Simulation summary

* diamond cubic Si (Fd-3m), Tc on Si's site, charge 0, spin 1/2, about D2d symmetry, nucleus: Tc with 4 Si at 2.37 Å, part of the defect and with the most spin: HSE06 atomic spin population (Voronoi partitioning) 0.979 electrons, s-projected spin magnetization within the atom's PAW sphere 0.007 electrons, integrated p spin density inside the atomic PAW sphere -0.004 electrons, d-orbital spin population in the atom's PAW sphere 0.806 electrons